Se on P's site in zinc-blende GaP (F-43m) (charge +1, atom: P with 4 Ga at 2.34 to 2.37 Å, 3.9 Å from the defect) was studied in r²SCAN ΔSCF (remark: such values missed their lab check, which had only other elements; one k-point can split like atoms by about 0.3 eV), where its P 2p XPS chemical shift relative to the defect-free host equals 0.34 eV, its initial-state term of ΔE_B(P 2p) (defective minus perfect crystal) equals 0.33 eV and its ΔE_B(P 2p) due to final-state effects (vs. the pristine host) equals 0.01 eV. Within RPBE, a single Ru adatom at a close-packed step of Pd(100) (remark: the same calculation in r2SCAN+rVV10 missed its lab check on barriers; the adatom is metastable, as it's lower once it enters or rearranges the surface; the slab's magnetism may be an artefact) is found to have an upper-terrace diffusion barrier (hopping) of 1.024 eV, an activation energy for adatom hopping along the foot of the step of 0.632 eV, an E_hop for descent over the step (from the upper edge) of 1.273 eV, a Schwoebel barrier for hopping over the step edge (descent saddle less terrace saddle) of 0.339 eV, an E_a for step descent by exchange (initial state at the upper step edge) of 0.319 eV and an ES barrier for descent by exchange, E_saddle(step) − E_saddle(terrace) of -0.616 eV.